{"formula": "Cs6K4CuAgSb4", "sg": "P2/m", "xc": "DFT-r2SCAN", "energy relative to the composition-weighted average of Cs3K2AgSb2 and Cs3K2CuSb2 in their R-3m forms [meV/atom]": 0.891}